Simulation summary

V_O + H near the interface of a-HfO2 on a-SiO2, 5.5 Å into the a-SiO2 from interface 1 by HISS (remark: one site in one model; the passivant doesn't stay bonded at the defect; its depth differs with its charge; the same calculation in HSE06 missed its lab check) => thermodynamic transition level ε(+1/-1) relative to the valence band maximum of amorphous HfO2 4.32 eV
an O vacancy with added N near the interface of amorphous HfO2 on amorphous Al2O3, 0.1 Å into the amorphous Al2O3 from interface 1 by TASK (remark: one site in one model; includes a wider rearrangement of the stack; the same calculation in HSE06 missed its lab check) => thermodynamic transition level ε(+1/-1) relative to the valence band maximum of amorphous HfO2 1.49 eV